When MgGa2SiAs4 (space group I-4) is calculated with r²SCAN+rVV10, the hole mass in the heaviest direction is 0.51 mₑ, the holes' distance to the next band at their edge is 0.00 eV, the holes' least distance to the next band, among the states near their edge is 0.00 eV and the distance from the holes' edge to the other spin's is 0.00 eV.
When Cs4Fe3AuAl3H18 (space group P-1) is calculated with r2SCAN, the electronic permittivity by r2SCAN is 3.43.
When Mg3CdO4 (space group Pmn21) is calculated with HSE06, the formation energy is -2.28 eV per atom.
We ran r²SCAN+U+rVV10 on O1-NiO2 (space group P-3m1) and found that its hole mass in the lightest direction is 2.66 mₑ, its hole mass in the heaviest direction is 2.72 mₑ, its distance from the holes' edge to the other spin's is 0.00 eV and its holes' distance to the next band at their edge is 0.75 eV.
When SrV2O4 (space group P21/c) is calculated with r²SCAN+U, the shear modulus is 96 GPa and the Young's modulus is 244 GPa.
When SiTe2O8 (space group P-1) is calculated with HSE06, the formation energy is -1.35 eV per atom.
We ran r²SCAN+rVV10 on a (01-15)-oriented BaIn2Se2 surface (space group R-3m) and found that its ionization energy is 3.41 eV.
We ran r²SCAN+U on V3(BO3)2 (space group Pnnm) and found that its magnetic moment is 0.00 μB per atom.
When RhBO3 (space group R-3c) (temperature: 300) is calculated with Boltzmann equation in r²SCAN, the mean lattice thermal conductivity at 300 K by the Boltzmann equation in r2SCAN is 63.17 W/(m K), the lattice thermal conductivity in its worst direction at 300 K by the Boltzmann equation in r2SCAN is 58.20 W/(m K), the ratio of the best direction's lattice thermal conductivity to the worst's at 300 K by the Boltzmann equation in r2SCAN is 1.13, the mean width of the phonons, as a share of their frequency, at 300 K by the Boltzmann equation in r2SCAN is 0.60 % and the share of the lattice thermal conductivity that is tunnelling between modes at 300 K by the Boltzmann equation in r2SCAN is 1.00 %.
When CeFeCo3Cu (space group P-6m2) is calculated with r2SCAN, the volume is 14.2 Å³ per atom.
When CdZn3BiSb7 (space group P21) (temperature: 600, bands: hse06, carriers: electrons, doping: 19) is calculated with strained cells' levels (r²SCAN, without spin-orbit coupling), the electrons' deformation potential is 1.5 eV.
We ran PBEsol on Pd3BeZn2 (space group P4/mmm) and found that its density is 9.93 g/cm³, its energy above competing phases is 3 meV/atom and its states at Fermi level is 0.20 per eV per atom.
We ran r2SCAN on Li2Ni6RhH9 (space group P-31m) and found that its density is 6.71 g/cm³, its energy above competing phases is 51 meV/atom, its cohesive energy is 3.34 eV/atom and its states at Fermi level is 0.25 per eV per atom.
We ran r2SCAN on Nd3WCr2B12 (space group Cmmm) (remark: 4f moments left out) and found that its magnetic moment is 0.00 μB per atom.
When KNaCaHgBiP (space group Pmc21) is calculated with r²SCAN+rVV10, the formation energy is -0.63 eV per atom.
When AlHf7N8 (space group P3m1) is calculated with r²SCAN, from the optical spectrum, the plasma energy of the free electrons is 5.24 eV.